First-principles data

Formula, Space group, Theory, Single-crystal elastic constant C11 [GPa], Single-crystal elastic constant C12 [GPa], Single-crystal elastic constant C13 [GPa], Single-crystal elastic constant C22 [GPa], Single-crystal elastic constant C23 [GPa], Single-crystal elastic constant C33 [GPa]
Cu₆Zn₅Al, "Cmmm, no. 65", r²SCAN, 245, 35.4, 127, 244, 127, 154